{"compound": "H/Si(111) (initially one H atop each surface Si) with 0.9 × 10¹⁴ cm⁻² of the H replaced by I", "system": "recoil ejection of SiI from the surface, kick along the outward normal to the group SiI as a whole, which has 3 Si-Si bonds to the surface and whose Si lies 2.49 Å below the highest atom, 1.15 nm² cell at 0 K, one trajectory after a recoil of 30.81 eV", "method": "r2SCAN molecular dynamics", "rise of the SiI (at 63.31 fs) [Å]": 3.55, "rise of the SiI (at 73 fs) [Å]": 4.04}